Simulation summary

Formula & Case & Method & Remark & Defect formation energy at the valence band maximum (q = +3) [eV] & Defect formation energy at the valence band maximum (q = +2) [eV] & Defect formation energy at the valence band maximum (q = +1) [eV] & Defect formation energy at the valence band maximum (q = 0) [eV] & Defect formation energy at the valence band maximum (q = -1) [eV] \\
\hline
mullite-type Bi2Al4O9 & N incorporated on the O sublattice (N_{O}), Wyckoff position 4g (0.14, 0.07, 0), chemical potential limit giving the lowest defect formation energy & r²SCAN with HSE06 band edges & further charges may be stable & 2.87 & 2.51 & 3.20 & 3.86 & 5.58 \\